Calculated properties

compound, case, method, remark, result
"HfO2(-111) (monoclinic, hydroxylated, terminal OH 2.3/nm², bridging OH 2.3/nm², H2O 2.3/nm²)", "band of the torsion of OH bonded to Hf (3 modes per cell), 1.3 nm² per periodic cell", PBEsol, such values missed their lab check in r2SCAN+rVV10, intensity-weighted average harmonic wavenumber 590 cm-1
amorphous SiO2 with 4.1 OH/nm², "band of the torsion of OH bonded to Si (mixed with the motion of the slab's own bonds; rock of CH3 bonded to Si; the lower in wavenumber of 2 such; one mode per cell) at the reacting site after the step O-H* + SiMe2(NMe2)2 → O-SiMe(NMe2)2* + CH4, 1.5 nm² per periodic cell", r2SCAN+rVV10, "such values missed their lab check in r2SCAN+rVV10; one small patch, and a learned potential made the glass; the product may have lower forms; less sure, as it couples to atoms that were held", ω_harm 789 cm-1
β-Si3N4(0001) covered with NH2 (6.0 nm⁻²) and NH (6.0 nm⁻²), "band of the rock of CH3 bonded to Si (mixed with the antisymmetric Si-C stretch of CH3 bonded to Si; the 2nd highest in wavenumber of 3 such; 2 modes per cell) at the reacting site after the step N-H* + SiMe3Cl → N-SiMe3* + HCl, 1.5 nm² per periodic cell", rev-vdW-DF2, such values missed their lab check in r2SCAN+rVV10; the product may have lower forms, intensity-weighted average harmonic wavenumber 757 cm-1
Si, "H–vacancy defect pair (H_i–Vac_Si), charge +1, C3v symmetry, local vibrational mode: the 2nd highest of 2, a bend or wag of H across its bond to Si, 2-fold degenerate", PBEsol at r2SCAN's lattice, -, "harmonic vibrational frequency (64-site supercell, single k-point) 569 cm-1"